First-principles data

Sr2MgIn [Cmcm] / r²SCAN / mean net atomic charge of Sr from Bader analysis 1.21 e / mean net atomic charge of Mg from Bader analysis 0.45 e / mean net atomic charge of In from Bader analysis -2.86 e
YZr₃N₄ [Cmmm] / r²SCAN / ε2^inter(0.5 eV) 32 / ε2^inter(0.75 eV) 11 / ε2^inter(1 eV) 5.0 / ε2^inter(1.25 eV) 2.3 / ε2^inter(1.5 eV) 1.3 / ε2^inter(2 eV) 0.56
YNiBC [P4/nmm] / r²SCAN / principal component of the electric field gradient at the boron site -1.63 ×10²¹ V/m² / B-site field-gradient asymmetry parameter 0.00 / B quadrupolar coupling constant CQ (absolute value) 1.60 MHz / highest B NQR frequency 0.800 MHz / principal component of the electric field gradient at the carbon site -1.69 ×10²¹ V/m² / C-site field-gradient asymmetry parameter 0.00
Hf₂TiC₂ [C2/m] / r²SCAN (remark: metallic, and in good metals electrons carry most of the heat) / B/G ratio 1.41 / longitudinal acoustic velocity 5.98 km s⁻¹ / shear wave velocity 3.61 km s⁻¹ / average elastic wave velocity vm 3.99 km s⁻¹ / θD 493 K / lower limit of lattice thermal conductivity 1.3 W/mK
ZnNiGe₂O₆ [C2/c] / r2SCAN+U / formation energy from the elements -1.75 eV atom⁻¹
PuP₂S₆ [P4₂/m] / r2SCAN+rVV10 / size of the spin moment per plutonium atom with spin-orbit interaction included 3.89 μ_B
C₃₀H₂₂N₂O₂S₄ [P1̄] / r2SCAN+rVV10 / mh at 18° to [100] 2.6 m0 / hole effective mass at 18° from the normal to the ac plane 3.2 m0 / hole effective mass at 4° from the c* axis 7.0 m0
Au₂ZnAl [P4mm] / r²SCAN / modulus of elasticity in shear 39.5 GPa / Young's modulus of elasticity 106 GPa / Poisson's ratio 0.35 / density 12.3 g/cm3 / bulk modulus B 111 GPa / universal anisotropy index A^U 2.9
CaBi₂S₂F₄ [I4/mmm] / r²SCAN / V/N 16.4 Å3/atom
Pu3SeBr7 [P3m1] / HSE06 / theoretical minimum direct band gap 2.99 eV
SrScPd₂ [P4/mmm] / r²SCAN / average QTAIM atomic volume of Sr 19.0 Å³ / average QTAIM atomic volume of Sc 11.1 Å³ / average QTAIM atomic volume of Pd 27.7 Å³
K₂ReBr₆ [C2/m] / HSE06 / theoretical minimum direct band gap 2.77 eV
Mg₆InBi [P4/mmm] / r²SCAN / dNN(Mg–In) 3.11 Å / smallest magnesium–magnesium separation d_min 3.11 Å / dNN(Mg–Bi) 3.18 Å
Pt5Ag7 [Pm] / r²SCAN / theoretical energy gap including spin-orbit interaction 0.00 eV
La₂Zn₂In [Cmmm] / r²SCAN / DOS(EF) 0.89 per eV per atom
TlRhF₄ [C2/c] / r²SCAN / fluorine 2p occupation number per atom 5.5 / F 2p-band center vs. VBM (occupied states) -4.62 eV